DFT results

| compound | space group | system | theory | result |
|---|---|---|---|---|
| LiOH | R3m, no. 160 | uniaxial [0001] strain of -4.5%, laterally clamped | PBE | energy relative to the unstrained cell 5.070 meV/atom; uniaxial stress, positive in tension -4.701 GPa |
| ordered Zr$_{0.25}$Ti$_{0.75}$O$_{2}$ | C222, no. 21 | biaxially strained by +2.4% in the (010) plane | PET-MAD-S 1.6+D3(BJ) (machine-learned potential) | energy relative to the unstrained cell 11.76 meV/atom; mean in-plane stress, positive in tension 6.526 GPa |
| ordered W$_{0.5}$Mo$_{0.5}$ | Ama2, no. 40 | biaxially strained by -0.8% in the (010) plane | MACE-MPA-0 (machine-learned potential) | energy relative to the unstrained cell 1.787 meV/atom; mean in-plane stress, positive in tension -2.293 GPa |
| delta3-MoN | - | biaxially strained by +2% in the (0001) plane | PET-OMat-S (machine-learned potential) | energy relative to the unstrained cell 12.46 meV/atom; mean in-plane stress, positive in tension 9.595 GPa |
| GeSi$_{3}$C$_{3}$Sn | Cm, no. 8 | +2% strain applied along the [100] axis | PET-MAD-S 1.6+D3(BJ) (machine-learned potential) | energy relative to the unstrained cell 4.236 meV/atom; uniaxial stress, positive in tension 4.957 GPa |
| CoFe2O4 | Fd-3m | -3% biaxial strain in the (001) plane | rigid-ion Morse (force field) | energy relative to the unstrained cell 13.56 meV/atom; mean in-plane stress, positive in tension -7.335 GPa |
| Sb$_{2}$S$_{3}$ | R$\bar{3}$m, no. 166 | (0001)-plane biaxial strain: +1.5%, cell clamped out of plane | LDA | energy relative to the unstrained cell 4.571 meV/atom; mean in-plane stress, positive in tension 2.046 GPa |
| rock-salt TiN | Fm-3m | +3.6% biaxial strain in the (001) plane | GFN1-xTB (tight binding) | energy relative to the unstrained cell 27.69 meV/atom; mean in-plane stress, positive in tension 11.45 GPa |